DFT (r2SCAN) run on diamond cubic Si [Fd-3m], Bi on Si's site next to interstitial Si, net spin 0 μB at charge +1 and 1 μB at charge 0, in a metastable form at charge 0 (remark: this method missed its lab check) finished: (+/0) thermodynamic transition level above the valence band edge = 0.63 eV, (+/0) thermodynamic transition level below the conduction band edge = 0.14 eV
HISS run on α-quartz SiO2 [P3221, trigonal], (F_O–Sn_Si) defect complex, total magnetization (μB): 0 for q = +1, 1 for q = 0, metastable minimum for q = +1 (remark: it has rearranged away from the named sites; this method missed its lab check) finished: (+/0) thermodynamic transition level above the valence band edge = 4.56 eV, (+/0) thermodynamic transition level below the conduction band edge = 4.42 eV
G₀W₀@r2SCAN + r2SCAN relaxation energies run on cubic AlP, Pt_i center (remark: a lower state may be missing; spin-orbit coupling matters here, and is left out; less sure for a partly filled d or f shell; not converged with the cell's size; not checked against measurements) finished: (+/0) thermodynamic transition level above the valence band edge = 0.62 eV
r2SCAN+rVV10 run on Ni on W's site beside an adatom of H in free-standing monolayer 2H-WS2 (remark: such values missed their lab check) finished: (-/2-) thermodynamic transition level above the valence band edge = 2.51 eV, (-/2-) thermodynamic transition level below the conduction band edge = -0.54 eV, CTL (-1/-2) w.r.t. vacuum = -3.44 eV
DD-RSH-CAM run on HfO2 [Pca21], interstitial Fe (remark: a lower state may be missing; less sure for a partly filled d or f shell; this method missed its lab check) finished: (3+/2+) thermodynamic transition level above the valence band edge = 3.12 eV, (3+/2+) thermodynamic transition level below the conduction band edge = 4.00 eV, (2+/+) thermodynamic transition level above the valence band edge = 4.69 eV, (2+/+) thermodynamic transition level below the conduction band edge = 2.43 eV, (+/0) thermodynamic transition level above the valence band edge = 5.62 eV, (+/0) thermodynamic transition level below the conduction band edge = 1.50 eV
DD-RSH-CAM run on LiNbO3-type LiTaO3, Re_Ta center (remark: spin-orbit coupling matters here, and is left out; less sure for a partly filled d or f shell) finished: (2+/+) thermodynamic transition level above the valence band edge = 3.33 eV, (2+/+) thermodynamic transition level below the conduction band edge = 3.21 eV
DFT (r2SCAN) run on wurtzite AlN [P63mc, hexagonal], (O_N–Sc_Al) defect complex, lowest formation energy configuration for each q (remark: not checked against measurements) finished: (0/-) thermodynamic transition level above the valence band edge = 4.68 eV, pressure coefficient of ε(0/-1) − EV = 30 meV/GPa, pressure coefficient of EC − ε(0/-1) = 12 meV/GPa
G₀W₀@r2SCAN + r2SCAN+rVV10 relaxation energies run on ordered Mg0.5Zn0.5Se [P-4m2, tetragonal], P_Se center, alloy with an ordered atomic arrangement (remark: the host's gap may be too narrow; not converged with the cell's size; not checked against measurements) finished: (0/-) thermodynamic transition level above the valence band edge = 1.32 eV
r2SCAN with HSE06 band edges run on rhombohedral perovskite LaAlO3, Au_i center (remark: a lower state may be missing; spin-orbit coupling matters here, and is left out; less sure for a partly filled d or f shell; r2SCAN misplaces the host's 4f levels; an unsure finite-size correction; a charge may not be stable; the host's gap may be too narrow) finished: (3+/2+) thermodynamic transition level above the valence band edge = 1.99 eV, (3+/2+) thermodynamic transition level below the conduction band edge = 3.33 eV
hybrid DFT (HSE06) run on cubic GaP, Rh_Ga center, spin state with total moment 0 μB for defect charge +2 and 1 μB for defect charge +1 finished: (2+/+) thermodynamic transition level above the valence band edge = 0.07 eV, (2+/+) thermodynamic transition level below the conduction band edge = 2.19 eV
DD-r2SCAN run on zinc blende GaAs, Au_Ga center, lowest formation energy configuration for each q finished: (-/2-) thermodynamic transition level above the valence band edge = 0.76 eV, pressure coefficient of ε(-1/-2) − EV = 12 meV/GPa, pressure coefficient of EC − ε(-1/-2) = 102 meV/GPa
DD-r2SCAN run on hafnon (HfSiO4), (Ti_Hf–V_Hf) defect complex, lowest formation energy configuration for each q (remark: not checked against measurements) finished: (0/2-) thermodynamic transition level above the valence band edge = 2.43 eV, pressure coefficient of ε(0/-2) − EV = 13 meV/GPa, pressure coefficient of EC − ε(0/-2) = 11 meV/GPa
PBEsol on r2SCAN geometries run on low-density amorphous SiO2 with a single Ni interstitial, ensemble mean over amorphous models, lowest-energy site in each (remark: not checked against measurements; the glass is a bond-switching model) finished: (2+/+) thermodynamic transition level above the valence band edge = 0.55 eV, (+/0) thermodynamic transition level above the valence band edge = 2.95 eV, (0/-) thermodynamic transition level above the valence band edge = 4.74 eV
DD-r2SCAN run on β-Si3N4 [P63/m], Mg on Si's site next to interstitial H, in its lowest form at each charge (remark: the pair may not be bound; not checked against measurements) finished: (-/3-) thermodynamic transition level above the valence band edge = 5.29 eV, pressure coefficient of ε(-1/-3) − EV = 11 meV/GPa, pressure coefficient of EC − ε(-1/-3) = 3 meV/GPa
hybrid DFT (HSE06) run on monoclinic As2Te3, Si_i center (remark: a lower state may be missing; the guest may have taken a host atom's site; spin-orbit coupling matters here, and is left out; a charge may not be stable; this method missed its lab check) finished: (4+/2+) thermodynamic transition level above the valence band edge = 0.01 eV, (4+/2+) thermodynamic transition level below the conduction band edge = 0.72 eV
hybrid DFT (HSE06) run on ordered AlSb0.75As0.25 [P-43m, cubic], Rh_Al center, alloy with an ordered atomic arrangement (remark: spin-orbit coupling matters here, and is left out; less sure for a partly filled d or f shell; a charge may not be stable) finished: (-/2-) thermodynamic transition level above the valence band edge = 1.35 eV, (-/2-) thermodynamic transition level below the conduction band edge = 0.07 eV